Computed values

the gas-phase reaction ZrCl3(NiPr2) → ZrCl3 + NiPr2
functional: a collision-limit estimate on ωB97M(2)//PBE0-D3(BJ)
remark: not checked against measurements
log10 of an upper bound on the high-pressure rate constant in s⁻¹ (200 °C): -23.1
log10 of an upper bound on the high-pressure rate constant in s⁻¹ (300 °C): -15.6
log10 of an upper bound on the high-pressure rate constant in s⁻¹ (400 °C): -10.3

gas-phase reaction InMe3(py) → InMe3 + pyridine, py: pyridine
functional: a collision-limit estimate on PBE0-D3(BJ)
remark: not checked against measurements
log10 of an upper bound on the high-pressure rate constant in s⁻¹ (200 °C): 10.4
log10 of an upper bound on the high-pressure rate constant in s⁻¹ (300 °C): 11.7
log10 of an upper bound on the high-pressure rate constant in s⁻¹ (400 °C): 12.6

gas-phase reaction ZnMe(NiPr2) → ZnMe + NiPr2
functional: a collision-limit estimate on CCSD(T)//PBE0-D3(BJ)
remark: not checked against measurements
log10 of an upper bound on the high-pressure rate constant in s⁻¹ (200 °C): -17.3
log10 of an upper bound on the high-pressure rate constant in s⁻¹ (300 °C): -11.0
log10 of an upper bound on the high-pressure rate constant in s⁻¹ (400 °C): -6.6

the gas-phase reaction Zn(hfac)2 → Zn(hfac) + hfac, hfac: hexafluoroacetylacetonato
functional: a collision-limit estimate on PBE0-D3(BJ)
remark: not checked against measurements
log10 of an upper bound on the high-pressure rate constant in s⁻¹ (200 °C): -25.4
log10 of an upper bound on the high-pressure rate constant in s⁻¹ (300 °C): -17.1
log10 of an upper bound on the high-pressure rate constant in s⁻¹ (400 °C): -11.3